Simulation summary

We ran DFT (r2SCAN) on the Re–vacancy complex (Re_{W}–V_{Se}) in 2H-WSe2 (P63/mmc, No. 194) (2H phase, at the experimental lattice parameters, q = -1) and found that its q_Bader(Se) averaged over 2 atoms 4.1 Å from the defect center is -0.56 e, its q_Bader(W) averaged over 2 atoms 4.2 Å from the defect center is 1.08 e and its q_Bader(Se) averaged over 2 atoms 4.2 Å from the defect center is -0.57 e.